Computed values

Task: estimate the r2SCAN on HSE06 geometries result for the B-Mn pair (B_Si–Mn_i) in diamond cubic Si in No. 227 (charge +1, spin 5/2, about C3v symmetry, nucleus: Si with 1 B at 2.18 Å, 3 Si at 2.37 to 2.48 Å and 1 Mn at 2.60 Å, 2.6 Å from the atom with the most spin, mean of 3 alike).
Answer: net unpaired spin inside the atomic Voronoi polyhedron 0.053 electrons